cubic S3 W1 [Pm3̄m], uniaxial strain ∥ [111]: -0.5% by rSCAN (remark: doubtful: the k-mesh, or the interpolation on it, may be too coarse) → strain energy per atom 0.149 meV per atom, applied uniaxial stress (σ > 0 for tension) -0.378 GPa
triclinic C₁₀H₈Br₂F₂Sb₂Pt [P1̄], (100) biaxial strain, ε = -1% by r2SCAN+D3(BJ) → strain energy per atom 0.235 meV per atom, avg. in-plane stress (+ = tension) -0.319 GPa
anatase TiO2 [I41/amd], +2% biaxial strain in the (001) plane, other dimensions held by PET-OMat-S (machine-learned potential) → strain energy per atom 12.96 meV per atom, avg. in-plane stress (+ = tension) 8.370 GPa
tetragonal Cu5 Ta3 [P4/mmm], (001) biaxial strain, ε = +2.4% by MACE-MPA-0 (machine-learned potential) → strain energy per atom 7.378 meV per atom, avg. in-plane stress (+ = tension) 3.128 GPa
Ruddlesden-Popper Ba₄Zr₃S₁₀ [I4/mmm], +3% [110] uniaxial strain, lateral dimensions fixed by DFT-PBEsol → strain energy per atom 7.783 meV per atom, applied uniaxial stress (σ > 0 for tension) 3.155 GPa
cubic Cu1 Pt7 [Fm3̄m], +2% [111] uniaxial strain, lateral dimensions fixed by PET-OMAD-S (machine-learned potential) → strain energy per atom 6.420 meV per atom, applied uniaxial stress (σ > 0 for tension) 6.745 GPa
cubic Cr3 Ge1 [Fm3̄m], (111) biaxial strain, ε = -0.5% by PET-OMat-S (machine-learned potential) → strain energy per atom 0.539 meV per atom, avg. in-plane stress (+ = tension) -1.323 GPa
orthorhombic Al1 Hf2 N5 Ti1 W1 [Imm2], uniaxial strain ∥ [010]: +2% by PET-OMat-S (machine-learned potential) → strain energy per atom 5.724 meV per atom, applied uniaxial stress (σ > 0 for tension) 8.514 GPa
tetra-auricupride (AuCu), +1.6% [110] uniaxial strain, lateral dimensions fixed by EAM (force field) (remark: doubtful: it relaxed to a cell whose proportions differ from the given one's by over 8%) → strain energy per atom 2.595 meV per atom, applied uniaxial stress (σ > 0 for tension) 3.577 GPa
triclinic C₄H₂₀Cl₆Ir₂O₆ [P1̄], (001) biaxial strain, ε = +0.8% by r2SCAN+D3(BJ) → strain energy per atom 0.088 meV per atom, avg. in-plane stress (+ = tension) 0.180 GPa
rhombohedral Cu1 Ni2 Sn4 [R3̄m], (0001) biaxial strain, ε = +1% by PET-OMAD-S (machine-learned potential) → strain energy per atom 1.670 meV per atom, avg. in-plane stress (+ = tension) 1.437 GPa
monoclinic Cl4 Hf1 [P2/c], (001) biaxial strain, ε = -2% by PET-MAD-S 1.6+D3(BJ) (machine-learned potential) → strain energy per atom 1.787 meV per atom, avg. in-plane stress (+ = tension) -0.546 GPa
gamma-SeO2 [Pmc21], +1.8% shear strain between [001] and [100] by MACE-MPA-0+D3(BJ) (machine-learned potential) → strain energy per atom 0.114 meV per atom, stress in shear 0.143 GPa
beta-tridymite SiO2 [P63/mmc], +2.4% shear strain between [1-100] and [0001] by DFT (r2SCAN) → strain energy per atom 1.489 meV per atom, stress in shear 1.182 GPa
trigonal Ag2 Cu3 Pd1 Sn6 [P3m1], uniaxial strain ∥ [0001]: +1% by PET-OMAD-S (machine-learned potential) → strain energy per atom 0.616 meV per atom, applied uniaxial stress (σ > 0 for tension) 0.948 GPa
hexagonal InGaO₃ [P6₃/mmc], +1.5% shear deformation between [11̄00] and [0001] by DFT-PBEsol → strain energy per atom 0.749 meV per atom, stress in shear 1.385 GPa
Cs6TeSO8F2 [F-43m], +3% biaxial strain in the (111) plane, other dimensions held by PET-OMAD-S (machine-learned potential) → strain energy per atom 6.379 meV per atom, avg. in-plane stress (+ = tension) 1.323 GPa
TiVN2 [R-3m], -2.4% uniaxial strain along [11-20] by PET-OMAD-S (machine-learned potential) → strain energy per atom 5.638 meV per atom, applied uniaxial stress (σ > 0 for tension) -8.629 GPa
trigonal F2 O6 P2 Te1 [P3̄], (0001) biaxial strain, ε = +1% by SevenNet-l3i5+D3(BJ) (machine-learned potential) → strain energy per atom 0.423 meV per atom, avg. in-plane stress (+ = tension) 0.460 GPa
orthorhombic Ag1 S3 Sn1 Tl1 [Cmcm], (001) biaxial strain, ε = -0.8% by DFT-PBEsol → strain energy per atom 0.600 meV per atom, avg. in-plane stress (+ = tension) -0.382 GPa
trigonal Cd3 S3 Te1 Zn1 [P3m1], uniaxial strain ∥ [112̄0]: +2% by DFT (r2SCAN) → strain energy per atom 1.355 meV per atom, applied uniaxial stress (σ > 0 for tension) 0.924 GPa
monoclinic H1 Na1 Se1 [P2₁/m], +1.5% shear deformation between [001] and [010] by PET-OMAD-S (machine-learned potential) → strain energy per atom 0.047 meV per atom, stress in shear 0.034 GPa
beta-UCdO₄, uniaxial strain ∥ [001]: +2.4% by SCAN → strain energy per atom 6.474 meV per atom, applied uniaxial stress (σ > 0 for tension) 6.342 GPa
2H-WTe₂, uniaxial strain ∥ [112̄0]: +0.75% by vdW-DF-C09 → strain energy per atom 0.758 meV per atom, applied uniaxial stress (σ > 0 for tension) 1.258 GPa
tetragonal Ge2 N4 Si1 [I4̄2d], uniaxial strain ∥ [001]: +1% by PET-OMAD-S (machine-learned potential) → strain energy per atom 0.560 meV per atom, applied uniaxial stress (σ > 0 for tension) 1.696 GPa
B11 TiAg [P4/nmm], -1.6% uniaxial strain along [110] by EAM (force field) → strain energy per atom 0.614 meV per atom, applied uniaxial stress (σ > 0 for tension) -0.578 GPa
μ-Nb6Co7 [R-3m], +1% uniaxial strain along [0001] by PET-OMat-S (machine-learned potential) → strain energy per atom 1.116 meV per atom, applied uniaxial stress (σ > 0 for tension) 2.615 GPa
monoclinic Cd1 I3 [C2], (100) biaxial strain, ε∥ = +2.4%, ε⊥ = 0 by PET-MAD-S 1.6 (machine-learned potential) → strain energy per atom 2.047 meV per atom, avg. in-plane stress (+ = tension) 0.274 GPa
Sr4Hf3O10 [I4/mmm], -0.5% biaxial strain in the (110) plane by MACE-MPA-0 (machine-learned potential) → strain energy per atom 0.632 meV per atom, avg. in-plane stress (+ = tension) -1.383 GPa
M-Nb2O5 [I4/mmm], +1% uniaxial strain along [110] by DFT-PBEsol → strain energy per atom 1.203 meV per atom, applied uniaxial stress (σ > 0 for tension) 2.687 GPa
Hg2Zn2S3Te [R3m], +1% biaxial strain in the (11-20) plane by DFT-PBEsol → strain energy per atom 1.150 meV per atom, avg. in-plane stress (+ = tension) 0.903 GPa
monoclinic Ba2 La1 Nb1 O6 [C2/m], uniaxial strain ∥ [010]: -1.5% by DFT-PBEsol → strain energy per atom 1.676 meV per atom, applied uniaxial stress (σ > 0 for tension) -2.137 GPa